Calculated properties

r²SCAN gives perovskite CaRhO3 a largest atom-resolved magnetic moment of 0.50 Bohr magnetons, a saturation magnetization of 0.21 T, an abs(P(EF)) of 100 % and an E(lowest non-FM order) − E(FM) of 28 meV per magnetic atom.
r²SCAN predicts that Y2HgO4 (space group P-3m1, trigonal) has a K0 of 121 GPa.